Calculated properties

Q: What does DFT-r2SCAN give for greenockite (CdS) ((10-10)-plane biaxial strain: -1%)?
A: The theoretical direct band gap is 1.526 eV.
Experiment gives unstrained CdS (P63mc) a band gap of 2.5 eV (298 K).

Q: What does DFT (LDA) give for NaMgP in P63mc ((0001)-plane biaxial strain: +0.75%)?
A: The theoretical direct band gap is 0.870 eV.